With Boltzmann equation in r2SCAN, with Co's mass set to 112.4, we obtain for Co1 S4 Zn3 (I-42m) (temperature: 300, mass of: Co, mass: 112.4) (remark: without scattering by spins) a directionally averaged κL at room temperature from the r2SCAN phonon BTE with one element's mass altered of 40.21 W/(m K), a lattice thermal conductivity along the most conductive direction at room temperature (BTE, r2SCAN, atomic mass of one element changed) of 40.47 W/(m K), a κ_lat along the lowest-conductivity axis (T = 300 K, BTE, r²SCAN, mass of one atomic species changed) of 39.69 W/(m K), a κL,max/κL,min at room temperature (r²SCAN, BTE, mass of one element modified) of 1.02, an isotopically pure average lattice thermal conductivity at room temperature (r2SCAN, BTE, one element's mass changed) of 43.07 W/(m K) and a lattice thermal conductivity along the a axis at room temperature from the Boltzmann transport equation in r2SCAN with the atomic mass of one element changed of 40.47 W/(m K).